Calculated properties

Formula, Case, Method, Electron affinity [eV]
CsGaS2-mC16 (001), 5.5 Å thin film, HSE, 1.87